Simulation summary

DFT-r2SCAN predicts that F6HPbTl (space group P1, #1) (remark: doubtful: it includes the strain energy of another functional's geometry) has an energy of formation of -1.99 eV/atom. MACE-MPA-0 (machine-learned potential) predicts that W2Co (space group I4/mcm) has an energy of formation of 0.01 eV/atom.